{"formula": "Y2RhGa6", "sg": "No. 147", "case": "neutral V_Y, periodic cell with 27 atoms", "xc": "PBEsol", "mean density of states in a window of roughly ±0.4 eV centred on EF [states/eV per atom]": 0.498}
{"formula": "TiIr4Zn2Ga", "sg": "No. 123", "xc": "SG4", "mean density of states in a window of roughly ±0.4 eV centred on EF [states/eV per atom]": 0.210}
{"formula": "ScCu2Si2", "sg": "No. 139", "case": "neutral V_Sc, periodic cell with 25 atoms", "xc": "mBEEF", "mean density of states in a window of roughly ±0.4 eV centred on EF [states/eV per atom]": 0.267}
{"formula": "Cu3Au-type Pt3Sn", "case": "Al_Pt, on 1 of 24 sublattice sites", "xc": "r2SCAN+D3(BJ)", "mean density of states in a window of roughly ±0.4 eV centred on EF [states/eV per atom]": 0.339}
{"formula": "Ta4AuC3", "sg": "No. 194", "xc": "LDA", "mean density of states in a window of roughly ±0.4 eV centred on EF [states/eV per atom]": 0.392}
{"formula": "TaRuSi", "sg": "No. 62", "xc": "r2SCAN+SOC", "mean density of states in a window of roughly ±0.4 eV centred on EF [states/eV per atom]": 0.559}
{"formula": "La2Ir3PtSn4", "sg": "P-4m2", "xc": "HSE06", "mean density of states in a window of roughly ±0.4 eV centred on EF [states/eV per atom]": 0.516}
{"formula": "La6TaO12", "sg": "No. 148", "case": "neutral H_i, periodic cell with 38 atoms", "xc": "PBEsol", "mean density of states in a window of roughly ±0.4 eV centred on EF [states/eV per atom]": 0.689}